Computed values

GGA-PBEsol run on Sn3CdS4 (Pm-3m), -2.4% (001) biaxial strain, out-of-plane dimension fixed finished: density of states within about 0.2 eV of the Fermi level = 0.162 states/eV per atom, energy relative to the unstrained cell = 16.53 meV/atom, mean in-plane stress, positive in tension = -4.678 GPa
HSE run on CdBe4S3Te2 (Imm2), applied [001]–[100] shear of +2.25% finished: calculated band gap = 1.59 eV
r2SCAN+D3(BJ) run on C10H8FNO2S (P-1) finished: calculated band gap = 4.34 eV
BEEF-vdW run on Ti2SnSe6 (C2/m) finished: formation energy = -0.80 eV/atom